Simulation summary

When a C atom (in a molecule with no bond to the surface; bonded to H, C and 2 Co) of intact adsorbed dicobalt hexacarbonyl tert-butylacetylene on amorphous SiO2 bearing 4.1 silicon-bound CH3 groups per square nanometer (at a coverage of 0.69/nm²) is calculated with PBEsol ΔSCF on r2SCAN+rVV10 geometries (remark: not checked against measurements; one small patch, and a learned potential made the glass), the core-level C 1s binding-energy shift (relative to C bonded to H, C and 2 Co in gaseous CCTBA) is -1.10 eV.